## rutile MgF2 (P42/mnm), Ba on Mg's site
DD-RSH-CAM results
minimum Ba–F interatomic distance in charge state +1: 2.39 Å
off-center displacement of Ba (charge state +1): 0.35 Å
minimum Ba–F interatomic distance in charge state 0: 2.38 Å
off-center displacement of Ba (charge state 0): 0.17 Å